compound; symmetry; functional; result
ζ-Fe2N-type tungsten semicarbide; -; r2SCAN meta-GGA; B0 353 GPa
NiCoGeO4; Imma; r2SCAN+U; "electron effective mass along the b axis 0.36 m0; effective electron mass in the a direction 0.36 m0; me* along c 0.37 m0"
Ca3CrTa3N8; R-3m; r2SCAN + spin-orbit coupling; "magnetocrystalline anisotropy constant 0.022 MJ/m³; magneto-crystalline anisotropy energy E_MCA 0.026 meV per magnetic atom"
La3Mg2Pd3In; Amm2; r2SCAN meta-GGA; "magnitude of the In quadrupole coupling constant 44.7 MHz; position of the highest-frequency peak in the indium NQR spectrum 7.45 MHz"